Simulation summary

According to DFT (r2SCAN), Ca2MgWO6 [R-3] has a density of 5.49 g/cm³, an energy above competing phases of 23 meV/atom and a cohesive energy of 6.08 eV/atom. According to DFT (r2SCAN), Ba2Pt3O8 [R-3m] has a formation energy of -1.42 eV/atom.